BaCaO6Sn2 (Fm-3m) by rigid-ion Morse (force field) => bulk modulus 156 GPa
I4PbSn (R-3m) by DFT (LDA) => shear modulus (VRH average) 8.25 GPa, Young's modulus E in the Hill approximation 21.30 GPa, c11 31.57 GPa, c12 11.93 GPa
CdHgS2(11-20) surface (P3m1), 8.3 Å thick film by DFT-HSE06 => electron affinity (EA) 4.17 eV
Ge3Si (P3m1), neutral V(Ge) defect (next to 3 Ge and 1 Si), 36-site supercell by GFN1-xTB (tight binding) => calculated electronic gap between occupied and empty levels 0.000 eV
Janus PtSSe (P3m1) by DFT (LDA) => average vF 4.140 10⁵ m/s
gold(111) surface, 7.1 Å thick film by DFT-PBEsol => surface energy σ 1.01 J/m^2 [observed: Au (Fm-3m): mean surface energy 1.41 J/m² (at melting point, in vacuum, zero creep)]
MoN3TaW (P3m1), neutral Mo(W) defect, 24-site supercell by DFT-PBEsol => average outward displacement of the defect's nearest neighbors 0.018 Å, largest displacement of a host atom 0.020 Å
La3LuO6 (Cm), neutral Lu(i) defect, 30-site supercell by DFT (LDA) => largest displacement of a host atom 0.403 Å
bcc potassium(111) surface, 10.6 Å thick film by DFT-PBE => mean nearest-neighbour (NN) spacing 4.469 Å, slab thickness between the outermost nuclei 9.076 Å, minimum nearest-neighbour distance 4.417 Å
CoHf4Ir3Sb4 (P-43m) by DFT-r2SCAN => a-axis lattice constant 6.232 Å
Ag2InGaS4 (I-4), neutral Ag-on-Ga antisite, 32-atom cell, from the pure elements by DFT-PBE => ΔEf 2.81 eV
2H-LiNbS2(11-20) surface, 8.3 Å thick film by DFT (LDA) => ionization potential 4.22 eV
α-tungsten diphosphide(100) surface, 3.7 Å thick film by DFT-PBEsol => mean nearest-neighbour (NN) spacing 2.422 Å, slab thickness between the outermost nuclei 1.907 Å, minimum nearest-neighbour distance 2.416 Å
gallium oxide (P-1), neutral V(O) defect (site 1 of 3), Ga-rich case, periodic cell with 30 atoms by PBE+D3(BJ) (remark: doubtful: it includes the strain energy of another functional's geometry) => ΔEf 0.83 eV
1T-TiSe2 (P-3m1), sheet, 5 layers by optB88-vdW => cleavage energy 0.43 J/m^2
AlBGaN6Sc3 (Cm) by DFT-PBEsol => mean separation ⟨d⟩ between gallium and its 4 closest neighbors 1.957 Å, mean separation ⟨d⟩ between boron and its 4 closest neighbors 1.767 Å
HZO (Cmmm) by HSE06@PBE => calculated energy gap 5.54 eV
AlGa2InO6 (Cm), neutral V(O) defect (next to 2 Al and 1 Ga), 30-site supercell by HSE06@PBE => calculated width of the largest electronic gap close to EF 1.793 eV, calculated electronic gap between occupied and empty levels 1.793 eV
full-Heusler Co2FeGe(110) surface, 6.0 Å thick film by DFT-PBE => average DOS within approximately ±0.2 eV of the Fermi level 0.716 states/eV per atom, spin polarization ratio near the Fermi energy -18.90 %, maximum local spin moment 2.981 Bohr magnetons
C2SiTa (P3m1) by DFT-PBE => bulk modulus 197 GPa
InN2Sc, slab cut parallel to the (11-20) plane, ca. 7 Å thick, outermost scandium exchanged for yttrium by HSEsol => calculated energy gap 2.06 eV
MoN2Ti(10-10) surface (P-3m1), 4.9 Å thick film by DFT-r2SCAN => average DOS within approximately ±0.2 eV of the Fermi level 0.476 states/eV per atom
MgO4Zn3(11-20) surface (P3m1), 6.6 Å thick film by PBE+D3 (remark: doubtful: it includes the strain energy of another functional's geometry) => surface energy σ 1.31 J/m^2
NiAs-type CrSb (P63/mmc), (11-20) surface, 5.9 Å film by DFT-PBEsol => surface energy σ 1.34 J/m^2
BN2Na3 (P2_1/c), Si(B) defect, substitution level 1/4 by PBE+D3(BJ) (remark: doubtful: it includes the strain energy of another functional's geometry) => ΔE_sub 2.34 eV
NbS3SeTa (P3m1), Bi(Ta) defect, substitution level 1/4 by PBE+D3(BJ) (remark: doubtful) => average DOS within approximately ±0.4 eV of the Fermi level 0.524 states/eV per atom
B8MoW (P-1) by DFT-PBEsol => a-axis lattice constant 2.950 Å, b-axis length 4.078 Å, c lattice constant 7.604 Å, ρ_calc 7.213 g/cm^3, mean nearest-neighbour (NN) spacing 1.865 Å, mean separation ⟨d⟩ between tungsten and its 12 closest neighbors 2.276 Å
GaInS3(100) surface (C2/m), 8.0 Å thick film by DFT (LDA) => electron affinity (EA) 5.42 eV
LaCoSi (P4/nmm) by DFT (LDA) => total magnetic moment per atom 0.09 μB/atom
C, P substituting for C in a sheet, 1 in 32 by RPBE => ionization potential 4.33 eV
cobalt(001) surface (Fm-3m), 3.5 Å thick film by DFT-PBE => surface energy σ 2.42 J/m^2 [observed: Co (Fm-3m): mean surface energy 1.95 J/m² (solid at melting point)]
AlGaNP (P3m1), Fe(Ga) defect, substitution level 1/9 by DFT-PBEsol (remark: doubtful: the moment doesn't fit the electron count, so bands are partly filled on this k-mesh) => total spin moment per cell 4.372 Bohr magnetons, maximum local spin moment 3.360 Bohr magnetons